| formula | symmetry | method | remark | formation energy [eV per atom] |
|---|---|---|---|---|
| Ag$_{9}$In$_{5}$ | P3m1 | PBE | doubtful: it includes the strain energy of another functional's geometry | 0.09 |
| Ge$_{2}$SnTiO$_{6}$ | Pmm2 | r2SCAN | doubtful: it includes the strain energy of another functional's geometry | -1.80 |
| Cu₂AsBr | P3m1 | rSCAN | doubtful: it includes the strain energy of another functional's geometry | -0.09 |
| Mn$_{3}$NiCu$_{2}$Al$_{6}$ | P2/m | LDA | doubtful: it includes the strain energy of another functional's geometry | -0.26 |